Simulation summary

| crystal | system | method | remark | initial-state ΔBE(O 1s) vs. the O mean in the defect-free film [eV] | initial-state contribution to the O 1s binding energy shift, referenced to the same atom with no defect present [eV] |
|---|---|---|---|---|---|
| amorphous InGaZnO₄ | O atom (bonded to 1 In, 1 Ga and 2 Zn; 3.08 Å from the defect) at an O vacancy (charge +2; the missing O was bonded to 2 In and 2 Zn; nearest metals Zn at 2.0 Å, In at 2.2 Å, In at 2.5 Å, Zn at 2.6 Å and Ga at 3.1 Å) | r2SCAN meta-GGA | not checked against measurements; a learned potential made the glass; includes a lasting rearrangement of the glass; without the cell's charged background, about 0.2 eV higher per unit of positive charge; with the core hole its sign may differ | 1.02 | 0.23 |